[r2SCAN+rVV10] Be3Zn5As4I4 (P1, #1): bulk modulus = 35 GPa